Simulation summary

amorphous In-Ga-Zn oxide (In:Ga:Zn = 5:1:6), O atom (neighbours Zn at 1.90 Å (which has 3 O), Zn at 1.90 Å (4 O), In at 2.06 Å (6 O); 3.2 Å from the defect) at an O vacancy with one H 3.2 Å away (charge -1; as H on metal; the missing O was bonded to 1 In, 1 Ga and 1 Zn; the metals nearest to the vacant site are In at 1.7 Å, In at 2.0 Å, In at 2.3 Å, Zn at 2.3 Å and Zn at 3.7 Å) by r²SCAN (remark: not checked against measurements; a learned potential made the glass; the structure isn't a minimum in HSE06; metals trap two of the electrons, and in HSE06 such forms are almost never as stable as charge +1; without the cell's charged background, about 0.2 eV higher per unit of positive charge; with the core hole its sign may differ) -> ΔEB(O 1s, initial state) with respect to the pristine-film O average -0.38 eV, ΔEB(O 1s, initial state) with respect to the same site in the defect-free cell -0.56 eV
In-Ga-O in the amorphous phase (In:Ga at. ratio 1:5), O atom (bonded to 3 In and 1 Ga; to 2 In and 1 Ga without the defect; 2.82 Å from the defect) at interstitial H (charge -1; as a hydroxyl; nearest metals Ga at 2.2 Å, In at 2.6 Å, Ga at 2.8 Å, Ga at 2.8 Å and Ga at 3.1 Å) by r²SCAN (remark: not checked against measurements; a learned potential made the glass; metals trap two of the electrons, and in HSE06 such forms are almost never as stable as charge +1; includes a lasting rearrangement of the glass; without the cell's charged background, about 0.2 eV higher per unit of positive charge; with the core hole its sign may differ) -> ΔEB(O 1s, initial state) with respect to the pristine-film O average -0.02 eV, ΔEB(O 1s, initial state) with respect to the same site in the defect-free cell 0.42 eV
amorphous In-Ga-Zn oxide (In:Ga:Zn = 3:1:1), O atom (bonded to 2 In and 1 Ga; 3.73 Å from the defect) at an O vacancy (charge +2; the missing O was bonded to 2 In and 1 Ga; nearest metals Ga at 1.7 Å, In at 2.1 Å, In at 2.3 Å, In at 3.2 Å and Ga at 3.3 Å) by r²SCAN (remark: not checked against measurements; a learned potential made the glass; without the cell's charged background, about 0.2 eV higher per unit of positive charge; with the core hole its sign may differ) -> ΔEB(O 1s, initial state) with respect to the pristine-film O average -0.16 eV, ΔEB(O 1s, initial state) with respect to the same site in the defect-free cell 0.10 eV
In-Ga-Zn oxide (amorphous, 2:3:1 metal atomic ratio), O atom (bonded to 1 In, 2 Ga and 1 Zn; 3.09 Å from the defect) at interstitial H (charge -1; as H on metal; nearest metals Zn at 1.6 Å, Zn at 1.8 Å, In at 2.6 Å, Ga at 3.1 Å and Ga at 3.4 Å) by r²SCAN (remark: not checked against measurements; a learned potential made the glass; usually not the lowest form at this charge; includes a lasting rearrangement of the glass; without the cell's charged background, about 0.2 eV higher per unit of positive charge; with the core hole its sign may differ) -> ΔEB(O 1s, initial state) with respect to the pristine-film O average 0.74 eV, ΔEB(O 1s, initial state) with respect to the same site in the defect-free cell 0.07 eV
In-Zn-O in the amorphous phase (In:Zn at. ratio 1:5), O atom (bonded to 1 In and 3 Zn; 3.33 Å from the defect) at two interstitial H from a split H2 (charge 0; as one H on metal and a hydroxyl; the metals nearest to either H are Zn at 1.6 Å, Zn at 2.4 Å, Zn at 2.5 Å, In at 2.6 Å and In at 2.7 Å) by r²SCAN (remark: not checked against measurements; a learned potential made the glass; includes a lasting rearrangement of the glass; with the core hole its sign may differ) -> ΔEB(O 1s, initial state) with respect to the pristine-film O average 0.27 eV, ΔEB(O 1s, initial state) with respect to the same site in the defect-free cell 0.03 eV
In-Zn-O in the amorphous phase (In:Zn at. ratio 5:1), O atom (bonded to 2 In and 1 Zn; 3.70 Å from the defect) at interstitial H (charge -1; as a hydroxyl; nearest metals Zn at 2.5 Å, In at 2.6 Å, In at 2.9 Å, In at 2.9 Å and In at 3.0 Å) by r²SCAN (remark: not checked against measurements; a learned potential made the glass; it may ionize in a larger cell; metals trap two of the electrons, and in HSE06 such forms are almost never as stable as charge +1; without the cell's charged background, about 0.2 eV higher per unit of positive charge; with the core hole its sign may differ) -> ΔEB(O 1s, initial state) with respect to the pristine-film O average -0.51 eV, ΔEB(O 1s, initial state) with respect to the same site in the defect-free cell -0.03 eV
In-Ga-O in the amorphous phase (In:Ga at. ratio 3:1), O atom (neighbours In at 2.11 Å (which has 5 O), In at 2.14 Å (5 O), In at 2.25 Å (5 O), In at 2.55 Å (5 O); 2.35 Å from the defect) at an O vacancy (charge +2; the missing O was bonded to 3 In; nearest metals In at 2.2 Å, In at 2.3 Å, In at 2.4 Å, Ga at 3.6 Å and Ga at 3.8 Å) by r²SCAN (remark: not checked against measurements; a learned potential made the glass; includes a lasting rearrangement of the glass; without the cell's charged background, about 0.2 eV higher per unit of positive charge; with the core hole its sign may differ) -> ΔEB(O 1s, initial state) with respect to the pristine-film O average 1.01 eV, ΔEB(O 1s, initial state) with respect to the same site in the defect-free cell 0.78 eV
amorphous In₂O₃, O atom (bonded to 4 In; 2.46 Å from the defect) at interstitial H (charge -1; as H on metal; nearest metals In at 1.9 Å, In at 2.0 Å, In at 2.9 Å, In at 3.3 Å and In at 3.4 Å) by r²SCAN (remark: not checked against measurements; a learned potential made the glass; the structure isn't a minimum in HSE06; usually not the lowest form at this charge; without the cell's charged background, about 0.2 eV higher per unit of positive charge; with the core hole its sign may differ) -> ΔEB(O 1s, initial state) with respect to the pristine-film O average 0.08 eV, ΔEB(O 1s, initial state) with respect to the same site in the defect-free cell -0.41 eV
In-Ga-O in the amorphous phase (In:Ga at. ratio 1:1), O atom (bonded to 2 In and 1 Ga; 2.56 Å from the defect) at an O vacancy with one H 3.4 Å away (charge -1; as H on metal; the missing O was bonded to 3 In and 1 Ga; the metals nearest to the vacant site are In at 1.5 Å, In at 2.0 Å, Ga at 2.2 Å, In at 3.3 Å and Ga at 3.6 Å) by r²SCAN (remark: not checked against measurements; a learned potential made the glass; metals trap two of the electrons, and in HSE06 such forms are almost never as stable as charge +1; without the cell's charged background, about 0.2 eV higher per unit of positive charge; with the core hole its sign may differ) -> ΔEB(O 1s, initial state) with respect to the pristine-film O average -0.06 eV, ΔEB(O 1s, initial state) with respect to the same site in the defect-free cell 0.11 eV
In-Ga-Zn oxide (amorphous, 1:1:4 metal atomic ratio), O atom (bonded to 2 In and 2 Zn; 2.72 Å from the defect) at an O vacancy (charge +2; the missing O was bonded to 1 In and 2 Zn; nearest metals Zn at 1.9 Å, Zn at 2.2 Å, Zn at 2.6 Å, In at 3.0 Å and In at 3.4 Å) by r²SCAN (remark: not checked against measurements; a learned potential made the glass; without the cell's charged background, about 0.2 eV higher per unit of positive charge; with the core hole its sign may differ) -> ΔEB(O 1s, initial state) with respect to the pristine-film O average 0.29 eV, ΔEB(O 1s, initial state) with respect to the same site in the defect-free cell 0.20 eV
amorphous In-Ga-Zn oxide (In:Ga:Zn = 10:1:1), O atom (bonded to 3 In and 1 Ga; 2.75 Å from the defect) at an O vacancy holding one H (charge +1; as H on metal; the missing O was bonded to 2 Ga and 1 Zn; nearest metals Ga at 1.8 Å, Zn at 1.9 Å, Ga at 2.8 Å, Ga at 3.2 Å and In at 3.5 Å) by r²SCAN (remark: not checked against measurements; a learned potential made the glass; without the cell's charged background, about 0.2 eV higher per unit of positive charge; with the core hole its sign may differ) -> ΔEB(O 1s, initial state) with respect to the pristine-film O average 0.37 eV, ΔEB(O 1s, initial state) with respect to the same site in the defect-free cell -0.01 eV
Ga-Zn-O in the amorphous phase (Ga:Zn at. ratio 1:2), O atom (bonded to 4 Zn; 2.90 Å from the defect) at an O vacancy with one H 2.6 Å away (charge -1; as H on metal; the missing O was bonded to 4 Zn; the metals nearest to the vacant site are Zn at 1.5 Å, Zn at 1.6 Å, Zn at 1.8 Å, Zn at 2.1 Å and Zn at 3.5 Å) by r²SCAN (remark: not checked against measurements; a learned potential made the glass; metals trap two of the electrons, and in HSE06 such forms are almost never as stable as charge +1; without the cell's charged background, about 0.2 eV higher per unit of positive charge; with the core hole its sign may differ) -> ΔEB(O 1s, initial state) with respect to the pristine-film O average -0.57 eV, ΔEB(O 1s, initial state) with respect to the same site in the defect-free cell -0.16 eV
amorphous Ga-Zn oxide (Ga:Zn = 5:1), O atom (bonded to 2 Ga and 1 Zn; 2.91 Å from the defect) at an O vacancy (charge +2; the missing O was bonded to 2 Ga and 1 Zn; nearest metals Zn at 2.2 Å, Ga at 2.4 Å, Ga at 2.9 Å, Zn at 3.3 Å and Ga at 3.3 Å) by r²SCAN (remark: not checked against measurements; a learned potential made the glass; includes a lasting rearrangement of the glass; without the cell's charged background, about 0.2 eV higher per unit of positive charge; with the core hole its sign may differ) -> ΔEB(O 1s, initial state) with respect to the pristine-film O average -0.30 eV, ΔEB(O 1s, initial state) with respect to the same site in the defect-free cell 0.24 eV
In-Ga-Zn oxide (amorphous, 4:2:3 metal atomic ratio), O atom (bonded to 1 In, 1 Ga and 2 Zn; 3.18 Å from the defect) at an O vacancy holding one H (charge -1; as H on metal; the missing O was bonded to 1 In, 1 Ga and 2 Zn; nearest metals Ga at 1.7 Å, Zn at 1.9 Å, Zn at 1.9 Å, In at 2.6 Å and Ga at 3.2 Å) by r²SCAN (remark: not checked against measurements; a learned potential made the glass; metals trap two of the electrons, and in HSE06 such forms are almost never as stable as charge +1; without the cell's charged background, about 0.2 eV higher per unit of positive charge; with the core hole its sign may differ) -> ΔEB(O 1s, initial state) with respect to the pristine-film O average -0.16 eV, ΔEB(O 1s, initial state) with respect to the same site in the defect-free cell -0.05 eV
In-Ga-Zn oxide (amorphous, 1:4:1 metal atomic ratio), O atom (bonded to 2 Ga and 1 Zn; 3.69 Å from the defect) at an O vacancy holding two H (charge +2; as one H on metal and a hydroxyl; the missing O was bonded to 1 In, 1 Ga and 1 Zn; nearest metals Ga at 2.0 Å, In at 2.2 Å, Zn at 2.2 Å, Ga at 3.2 Å and Ga at 3.8 Å) by r²SCAN (remark: not checked against measurements; a learned potential made the glass; without the cell's charged background, about 0.2 eV higher per unit of positive charge; with the core hole its sign may differ) -> ΔEB(O 1s, initial state) with respect to the pristine-film O average -0.01 eV, ΔEB(O 1s, initial state) with respect to the same site in the defect-free cell 0.01 eV
In-Ga-Zn oxide (amorphous, 1:3:2 metal atomic ratio), O atom (bonded to 2 Ga and 1 Zn; 3.66 Å from the defect) at an O vacancy holding two H (charge +2; as one H on metal and a hydroxyl; the missing O was bonded to 2 Ga and 2 Zn; nearest metals Zn at 1.5 Å, Ga at 1.9 Å, Zn at 2.2 Å, Ga at 2.3 Å and Ga at 3.3 Å) by r²SCAN (remark: not checked against measurements; a learned potential made the glass; without the cell's charged background, about 0.2 eV higher per unit of positive charge; with the core hole its sign may differ) -> ΔEB(O 1s, initial state) with respect to the pristine-film O average 0.02 eV, ΔEB(O 1s, initial state) with respect to the same site in the defect-free cell 0.04 eV